{"formula": "Cd6SbO8", "sg": "Fm-3m", "xc": "r2SCAN", "formation energy [eV per atom]": -1.31}
{"formula": "CdTeSe2", "sg": "P21", "case": "no spin", "xc": "HSE06+D3", "formation energy [eV per atom]": -0.21}